Calculated properties

We ran TASK on a vacant O site near the interface of (001)-oriented monoclinic ZrO2 on amorphous SiO2 (0.8 Å into the monoclinic ZrO2 from interface 2, at a site bonded to 2 Zr) (remark: one site in one model; one charge is only metastable; the same calculation in HSE06 missed its lab check) and found that its Fermi level above the monoclinic ZrO2 VBM at which charge states -1 and -2 have equal formation energy is 5.20 eV.